First-principles data

Q: What does DFT (PBEsol) give for Mn$_{2}$CdSi in P4/mmm?
A: The bulk modulus is 147 GPa.